Crystal & Space group & Method & Remark & Enthalpy of mixing ΔH$_{mix}$ from the R3m end members HgGaSbTe and HgGaAsTe [meV per atom] \\
\hline
Hg$_{3}$Ga$_{3}$SbAs$_{2}$Te$_{3}$ & Cm & DFT-HSE06 & doubtful: it includes the strain energy of another functional's geometry & -0.983 \\